Simulation summary

## TiAl$_3$O$_6$ (R3), +2.25% biaxial strain in the (0001) plane
DFT (PBEsol) results
average volume per atom: 9.4 Å^3/atom

## GeNBr, sheet
DFT (PBE) results
electron affinity χ: 4.95 eV

## HfZr$_2$TiO$_8$ (Pm)
GW (G0W0 from PBE) results
theoretical minimum direct band gap: 5.725 eV

## C (R-3)
Tersoff (force field) results
C$_{44}$: 249.8 GPa
Poisson's ratio (Voigt–Reuss–Hill average): 0.177
Vickers hardness (empirical model): 52.15 GPa
polycrystalline P-wave velocity: 15.71 km s⁻¹
transverse wave speed c$_T$ in a polycrystalline solid: 9.844 km s⁻¹
elastic Debye temperature θ$_D$: 1818 K
measured: C (diamond, Fd-3m): Poisson's ratio = 0.07 (298 K), longitudinal speed of sound = 18000 m/s (average value), transverse speed of sound = 12.8 km/s, Debye temperature = 1840 K (measured at about half the Debye temperature); C (phase not stated): Vickers hardness = 8000 kgf/mm²